Calculated properties

At the DFT (r2SCAN) level, a (401)-oriented surface of V2Ga5 in P4/mbm shows a surface energy per unit area of 1.59 J/m2.

At the DFT (r2SCAN) level, the (0001) surface of Ni12Cu2Al13Ge2 in P-3m1 (no spin) shows a surface energy per unit area of 0.57 J/m2.

At the DFT (r2SCAN) level, a (110)-oriented surface of NaCu5As2S8 in Pm (remark: may be polar) shows a surface energy per unit area of 0.30 J/m2.

According to DFT (r2SCAN), the (120) surface of Ca8Ga12O25(O2) in Amm2 has a surface energy per unit area of 1.36 J/m2.

According to DFT (r2SCAN), a (100)-oriented surface of MgRe2N4 in Pnnm has a surface energy per unit area of 1.54 J/m2.

At the DFT (r2SCAN) level, a (111)-oriented surface of Y6Mg3O2N2H2Se6 in P-1 shows a surface energy per unit area of 0.60 J/m2.

At the DFT (r2SCAN) level, a (100)-oriented surface of KB4C2N3 in Amm2 (remark: may be polar) shows a surface energy per unit area of 0.53 J/m2.

According to DFT (r2SCAN), a (121)-oriented surface of Cu3AlTe3 in Pnma has a surface energy per unit area of 0.29 J/m2.

At the r2SCAN+rVV10 level, a (100)-oriented surface of Mg2TlSn2As5 in C222_1 shows a surface energy per unit area of 0.44 J/m2.

At the DFT (r2SCAN) level, the (112) surface of Co2Ni3Be4Si2 in Immm shows a surface energy per unit area of 2.31 J/m2.

At the DFT (r2SCAN) level, a (211)-oriented surface of LiLa2AgO4 in P4/mmm shows a surface energy per unit area of 0.67 J/m2.

According to DFT (r2SCAN), a (110)-oriented surface of ordered Ta0.75Nb0.25As in Pmm2 has a surface energy per unit area of 2.04 J/m2.

At the DFT (r2SCAN) level, a (001)-oriented surface of SrAl2Ge2 in I4/mmm shows a surface energy per unit area of 0.51 J/m2.

According to DFT (r2SCAN), a (112)-oriented surface of LaZr2VO8 in I-42m has a surface energy per unit area of 1.12 J/m2.

At the DFT (r2SCAN) level, a (001)-oriented surface of Ni2Pt7 in Immm shows a surface energy per unit area of 1.73 J/m2.

According to DFT (r2SCAN), the (331) surface of WMnFeAl in F-43m (no spin) has a surface energy per unit area of 3.60 J/m2.